Simulation summary

[r2SCAN] monoclinic InVO2 in C2/m, #12 (remark: the magnetic order is undecided): net magnetization = 0.45 μB/atom
[PBEsol] YMgNi2Sn2 in P-3m1: net magnetization = 0.00 μB/atom
[r2SCAN] monoclinic La2Cu7Al3 in P2/m, #10: net magnetization = 0.00 μB/atom
[r²SCAN+rVV10] orthorhombic CsIn2Br3 in Cmcm, #63: net magnetization = 0.00 μB/atom
[r2SCAN] KRh2P2 in I4/mmm: net magnetization = 0.00 μB/atom
[r²SCAN+D4] triclinic diiodine hexaoxide (IO3) in P-1, #2: net magnetization = 0.00 μB/atom
[optB88-vdW] triclinic La4Se7S in P1, #1: net magnetization = 0.00 μB/atom
[r2SCAN] L12 yttrium trialuminide: net magnetization = 0.00 μB/atom
[r²SCAN+U] hexagonal SrNiO3 in P63/mmc: net magnetization = 0.00 μB/atom
[r²SCAN+rVV10] hexagonal Zr3AsTe3 in P63/m, #176: net magnetization = 0.00 μB/atom
[r2SCAN] orthorhombic YSc2Mg2 in Cmcm, #63 (remark: the magnetic order is undecided): net magnetization = 0.26 μB/atom
[r²SCANh] Bi12Sc11InO48 in C2: net magnetization = 0.00 μB/atom
[r²SCAN+rVV10] zircon-type scandium arsenate: net magnetization = 0.00 μB/atom
[r²SCAN+U] triclinic V5O9 in P1, #1: net magnetization = 0.50 μB/atom
[HSE06] trigonal Ba7Nb4MoO20 in P3m1, #156: net magnetization = 0.00 μB/atom
[HSE06] tetragonal NaNdTiO4 in P4/nmm, #129 (remark: 4f moments left out): net magnetization = 0.00 μB/atom